Simulation summary

elementary step Rh(cod)(ads) + O(ads) → Rh(cyclo[CH2CH2CHCHCH2CHCHCH])(ads) + OH(ads) on Rh(100), cod: 1,5-cyclooctadiene / harmonic transition-state theory on rev-vdW-DF2 (remark: this method missed its lab check on barriers) / log10 of the forward rate constant in site⁻¹ s⁻¹ at 200 °C and unit coverages: 2.6 / log10 of the forward rate constant in site⁻¹ s⁻¹ at 300 °C and unit coverages: 4.3 / log10 of the forward rate constant in site⁻¹ s⁻¹ at 400 °C and unit coverages: 5.6 / log10 of the reverse rate constant in s⁻¹ at 300 °C, per site at unit coverages: 4.6